First-principles data

| Compound | System | Method | Remark | Result |
|---|---|---|---|---|
| a-Al$_{2}$O$_{3}$ slab with 7.2 surface OH per nm² | reaction O-H* + MoOCl4 → O-MoOCl3* + HCl at a full inhibitor layer of aniline (bound by aniline + OH* → C6H6N* + H2O; 4.5 per nm²), 1.11 nm² cell, gas at 10 Pa | transition-state theory on rev-vdW-DF2//r2SCAN+rVV10 | not checked against measurements; from a constrained structure, not a true saddle; one patch of a glass that a learned potential made; the adsorbed precursor is ionized, so this holds only at about one per cell; the slab has a lower form; with estimated vibrations | activation energy for reaction out of the adsorbed state from the Arrhenius equation at 400 °C 3.34 eV; log10(k/s⁻¹) from the adsorbed state at 400 °C -13.0 |
| amorphous SiO2 with 4.1 OH per nm² | reaction O-[C3H9Si]* + MoOF4 → O-MoOF3* + [C3H9Si]F at a full inhibitor layer of (dimethylamino)trimethylsilane (bound by SiMe3(NMe2) + H* → SiC3H9* + C2H7N; 2.8 per nm²), 1.45 nm² cell, gas at 10 Pa | transition-state theory on r2SCAN+rVV10 | not checked against measurements; an unconfirmed saddle; one patch of a glass that a learned potential made; the slab has a lower form; with estimated vibrations | activation energy for reaction out of the adsorbed state from the Arrhenius equation at 400 °C 1.06 eV; log10 A (s⁻¹), reaction from the adsorbed state, 400 °C 11.3; log10(k/s⁻¹) from the adsorbed state at 400 °C 3.4; log10 k$_{r}$ (reverse reaction, k$_{r}$ in s⁻¹) at 400 °C 1.9; log10 of the reactive sticking probability at 400 °C -9.8 |